First-principles data

Task: estimate the r2SCAN result for a freestanding (100) thin film (t = 0.63 nm) of molybdenum (Mo) (Im-3m, #229) (4 atomic layers thick, top surface covered by an ordered hydrogen overlayer at 10.1 atoms nm⁻²).
Answer: height of H above the film's highest atom 1.05 Å and shortest distance from adsorbed H to Mo 1.90 Å

Task: estimate the r2SCAN result for a freestanding (0001) thin film (t = 1.71 nm) of ruthenium (Ru) (P6_3/mmc, #194) (8 atomic layers thick, top surface covered by an ordered hydrogen overlayer at 7.9 atoms nm⁻²).
Answer: height of H above the film's highest atom 1.03 Å and shortest distance from adsorbed H to Ru 1.87 Å

Task: estimate the r2SCAN result for a freestanding (111) thin film (t = 1.86 nm) of copper (Cu) (Fm-3m, #225) (9 atomic layers thick, top surface covered by an ordered hydrogen overlayer at 9 atoms nm⁻²).
Answer: height of H above the film's highest atom 0.85 Å and shortest distance from adsorbed H to Cu 1.70 Å

Q: What does r2SCAN give for a freestanding (111) thin film (t = 3.07 nm) of scandium trialuminide (Al3Sc) (Pm-3m, #221) (13 atomic layers thick, top surface covered by an ordered hydrogen overlayer at 3.5 atoms nm⁻²)?
A: The height of H above the film's highest atom is 0.85 Å, the shortest distance from adsorbed H to Al is 1.87 Å and the shortest distance from adsorbed H to Sc is 2.04 Å.